- O$_{6}$PbSnSr$_{2}$(010) surface (space group P2$_{1}$/c), 11.8 Å thick film: HISS ionization potential 7.54 eV
- CdCu$_{4}$Yb (space group F-43m), neutral cadmium vacancy, 24-atom cell, chemical potentials of the pure elements: PET-OMat-S (machine-learned potential) formation energy 1.73 eV
- Sc2HfZn6 (space group P6/mmm): HSE density of states within about 0.2 eV of the Fermi level 0.566 states/eV per atom
- TiNbCo4 (space group C2/m), neutral N interstitial, 36-atom cell, from the pure elements: SevenNet-l3i5 (machine-learned potential) formation energy -0.47 eV